First-principles data

formula, space group, theory, remark, energy of formation [eV per atom]
monoclinic InAu2SeS2, No. 9, HSE06 hybrid DFT, doubtful: it includes the strain energy of another functional's geometry, -0.2
rhombohedral Cd6S5Se, No. 160, PET-OMAD-S (machine-learned potential), -, -0.6
BaLuCuS2Se, Cmcm, DFT (PBEsol), -, -1.7
cubic Li3AsSe4, No. 215, HSE06 hybrid DFT, -, -0.8
InScO3, R3m, DFT-LDA, doubtful: it includes the strain energy of another functional's geometry, -2.8
hexagonal GaZnSc, No. 189, BEEF-vdW, -, -0.4
pyrochlore Ru2Ca2O7, -, DFT-LDA, doubtful: it includes the strain energy of another functional's geometry, -2.2
rhombohedral SnCdPb2Te4, No. 160, DFT (PBEsol), -, -0.3
rock-salt yttrium monoselenide, No. 225, BLYP, -, -1.8
tetragonal Al2Co3Nb, No. 123, DFT-LDA, -, -0.5
monoclinic AlGa4In3P8, No. 6, r2SCAN meta-GGA, -, -0.5
δ-Ga3Ni5, -, PET-OMat-S (machine-learned potential), -, -0.4
CsTlVF2Br4, I-4m2, MS2, doubtful: it includes the strain energy of another functional's geometry, -1.7
cubic FeCaSrRaO6, No. 216, HSE06 hybrid DFT, doubtful: it includes the strain energy of another functional's geometry, -2.0
LaBiO3, P-3m1, r2SCAN meta-GGA, -, -2.5
cubic RbNa2AsF6, No. 225, PET-MAD-S 1.6 (machine-learned potential), -, -2.4